According to DFT (PBEsol), Mo substituting for Al in AlSb [F-43m] (1 in 16) has a total spin moment per cell of 1 μ_B and a maximum local spin moment of 0.750 μ_B.
At the r²SCAN+D3(BJ) level, neutral antisite S on the In sublattice (site 2 of 2) in In2Ga2S3Se [R3m, #160] (cell size N_atoms = 32) shows a total spin moment per cell of 1 μ_B and a maximum local spin moment of 0.385 μ_B.
At the r2SCAN meta-GGA level, the neutral Mn vacancy (next to 6 Mn and 8 Nb) in Nb4Mn5Al [P4/mmm, #123] (cell size N_atoms = 40) (remark: doubtful) shows a total spin moment per cell of 23.67 μ_B.
At the LDA+U level, a Pd-on-vanadium substitution in zircon-type ScVO4 [I41/amd, #141] (1 out of 8) shows a total spin moment per cell of 1.001 μ_B and a maximum local spin moment of 0.367 μ_B.
At the optPBE-vdW level, Zn substituting for Mn in Mn2VPO7 [Cm] (1 in 8) shows a total spin moment per cell of 35 μ_B and a maximum local spin moment of 4.342 μ_B.
At the HISS level, a neutral Nb-on-Te antisite in NbTeBr3 [P2/c] (40-atom cell) shows a total spin moment per cell of 1 μ_B and a maximum local spin moment of 1.101 μ_B.
According to DFT-LDA, a Cu-on-Cd substitution in ordered Cd0.25Zn0.75Se [Cm, #8] (1 out of 4) (remark: doubtful: the moment doesn't fit the electron count, so bands are partly filled on this k-mesh) has a total spin moment per cell of 0.541 μ_B and a maximum local spin moment of 0.157 μ_B.
At the SOGGA level, a Zr-on-Y substitution in LaYO3 [R-3, #148] (1 out of 6) shows a total spin moment per cell of 0.956 μ_B and a maximum local spin moment of 0.129 μ_B.
At the r2SCAN meta-GGA level, a Zn-on-Si substitution in eulytite (Bi4Si3O12) (1 out of 6) shows a total spin moment per cell of 2 μ_B and a maximum local spin moment of 0.151 μ_B.
According to DFT (PBEsol), As substituting for S (next to 4 Bi) in SrBi2S4 [Cmcm] (4.17% As) has a total spin moment per cell of 1 μ_B and a maximum local spin moment of 0.484 μ_B.
At the r2SCAN meta-GGA level, a Ru-on-Ta substitution in M'-GdTaO4 (1 out of 4) shows a total spin moment per cell of 31 μ_B and a maximum local spin moment of 6.764 μ_B.
According to DFT (PBEsol), a Mo-on-Cu substitution in delafossite CuInO2 [R-3m, #166] (1 out of 7) (remark: doubtful: the moment doesn't fit the electron count, so bands are partly filled on this k-mesh) has a total spin moment per cell of 4.334 μ_B and a maximum local spin moment of 2.884 μ_B.
At the r²SCAN+D3(BJ)-ATM level, a Sr-on-Sc substitution in orthorhombic perovskite YScO3 (1 out of 8) shows a total spin moment per cell of 1 μ_B and a maximum local spin moment of 0.583 μ_B.
At the r2SCAN meta-GGA level, a Fe-on-Sc substitution in thortveitite (Sc2Si2O7) (1 out of 8) shows a total spin moment per cell of 5 μ_B and a maximum local spin moment of 4.117 μ_B.
At the DFT-LDA level, a Ge-on-Al substitution (site 6 of 8) in ordered AlAs0.125Sb0.875 [P3m1, #156] (1 out of 32) (remark: doubtful: the moment doesn't fit the electron count, so bands are partly filled on this k-mesh) shows a total spin moment per cell of 0.555 μ_B and a maximum local spin moment of 0.088 μ_B.
According to DFT (PBEsol), the neutral H vacancy (site 4 of 4) in α′-AlH3 (cell size N_atoms = 72) has a total spin moment per cell of 1 μ_B and a maximum local spin moment of 0.034 μ_B.